Calculated properties

formula; system; functional; remark; result
Si(111) surface with each outermost Si atom capped by one F atom; Cl atom (bonded to Si of the surface) of reacted HfCl4 (split into Cl3FHf (with F from the slab, on F) and Cl (on Si)), adsorbed at a surface density of 0.87 × 10¹⁴ per cm²; PBEsol ΔSCF on r2SCAN+rVV10 geometries; "not checked against measurements; an idealized termination; other products may be lower"; Cl 2p3/2 BE shift (reference: Cl attached to Hf in HfCl4 vapor) -0.87 eV
amorphous SiO2 surface with OH at an areal density of 4.1 nm⁻²; "Cl atom (bonded to Al; accepting an H bond from O) of intact adsorbed AlMe2Cl, adsorbed at a surface density of 0.69 × 10¹⁴ per cm²"; HSE06 ΔSCF on r2SCAN+rVV10 geometries; "not checked against measurements; one small patch, and a learned potential made the glass; the surface is metastable, as it has a lower form"; core-level Cl 2p3/2 binding-energy shift (relative to Cl bonded to Al in gaseous AlMe2Cl) -1.07 eV
Mo(110) with half a monolayer of O adsorbed at three-fold hollows in a (2×1) pattern; "Cl atom (bonded to 3 Mo of the surface; one of 2 alike) of reacted Si2Cl6 (split into Cl4Si2 (on O) and 2 × Cl (on Mo)), adsorbed at a surface density of 0.89 × 10¹⁴ per cm²"; RPBE ΔSCF on r2SCAN+rVV10 geometries; "not checked against measurements; other products may be lower"; Cl 2p3/2 CLS vs. Si-bonded Cl in gas-phase Si2Cl6 (WF of the adsorbate-free surface added) -2.53 eV
clean m-HfO2(-111); Cl atom (bonded to Zr) of intact adsorbed ZrCl4, adsorbed at a surface density of 0.76 × 10¹⁴ per cm²; PBEsol ΔSCF on r2SCAN+rVV10 geometries; "not checked against measurements; partly dissociated, with a bond stretched by over 18%"; Cl 2p3/2 BE shift (reference: Cl attached to Zr in ZrCl4 vapor) -2.19 eV
clean Cu(111) surface; "Cl atom (in C3H7Cl2Si; bonded to Si, and to Cu of the surface) of reacted Si(nPr)Cl3 (split into C3H7Cl2Si (on Cu) and Cl (on Cu)), adsorbed at a surface density of 1.14 × 10¹⁴ per cm²"; PBEsol ΔSCF on r2SCAN+rVV10 geometries; "not checked against measurements; other products may be lower"; core-level Cl 2p3/2 binding-energy shift (relative to Cl bonded to Si in gaseous Si(nPr)Cl3, after adding the adsorbate-free surface's work function) -2.25 eV
clean Ru(0001) surface; "Cl atom (in ClGe; bonded to Ge) of reacted GeCl4 (split into ClGe (on Ru) and 3 × Cl (on Ru)), adsorbed at a surface density of 0.99 × 10¹⁴ per cm²"; RPBE ΔSCF on r2SCAN+rVV10 geometries; "not checked against measurements; other products may be lower; a charge-transfer final state, so the main line may lie higher"; Cl 2p3/2 CLS vs. Ge-bonded Cl in gas-phase GeCl4 (WF of the adsorbate-free surface added) -3.21 eV
hydroxyl-terminated α-Al2O3(0001) at a bridging OH coverage of 15.3 nm⁻²; "Cl atom (in BCl2; bonded to B; accepting an H bond from O; one of 2 alike) of the adsorbed product of the step O-H* + BCl3 → O-BCl2* + HCl, adsorbed at a surface density of 0.73 × 10¹⁴ per cm²"; PBEsol ΔSCF on r2SCAN+rVV10 geometries; "not checked against measurements; the product may have lower forms"; Cl 2p3/2 BE shift (reference: Cl attached to B in BCl3 vapor) -2.05 eV
amorphous InGaZnO4 surface with OH at an areal density of 6.9 nm⁻²; "Cl atom (in Cl2HSi; bonded to Si; accepting an H bond from O; one of 2 alike) of reacted SiHCl3 (split into Cl2HSi (on O) and Cl (on Ga)), adsorbed at a surface density of 0.86 × 10¹⁴ per cm²"; PBEsol ΔSCF on r2SCAN+rVV10 geometries; "not checked against measurements; one small patch, and a learned potential made the glass; the surface is metastable, as it has a lower form; other products may be lower"; Cl 2p3/2 BE shift (reference: Cl attached to Si in SiHCl3 vapor) -1.36 eV
clean W(110) surface; "Cl atom (in Cl4Ta; bonded to Ta) of reacted TaCl5 (split into Cl4Ta (on W) and Cl (on W)), adsorbed at a surface density of 0.88 × 10¹⁴ per cm²"; r2SCAN ΔSCF on r2SCAN+rVV10 geometries; "not checked against measurements; other products may be lower"; "chemical shift ΔEb of the Cl 2p3/2 photoelectron line against its mean position for the different Ta-bonded Cl atoms in TaCl5 vapour, on adding the substrate's work function before adsorption -2.60 eV; initial-state part of the Cl 2p3/2 shift (relative to Cl bonded to Ta in gaseous TaCl5, the mean over its unlike such atoms, after adding the adsorbate-free surface's work function) -0.59 eV; final-state (screening) part of the Cl 2p3/2 shift (relative to Cl bonded to Ta in gaseous TaCl5, the mean over its unlike such atoms, after adding the adsorbate-free surface's work function) -2.01 eV"
clean β-Si3N4(0001) surface; Cl atom (bonded to Si of the surface) of the adsorbed product of the step HfCl4 → HfCl3* + Cl*, adsorbed at a surface density of 0.67 × 10¹⁴ per cm²; r2SCAN ΔSCF on r2SCAN+rVV10 geometries; "not checked against measurements; the surface is metastable, as it has a lower form; the product may have lower forms"; "Cl 2p3/2 BE shift (reference: Cl attached to Hf in HfCl4 vapor) -1.82 eV; Cl 2p3/2 XPS shift due to initial-state effects, relative to Hf-bound Cl in HfCl4 vapor -0.88 eV; final-state term of ΔBE(Cl 2p3/2) vs. gas-phase HfCl4 (reference Cl bonded to Hf) -0.94 eV"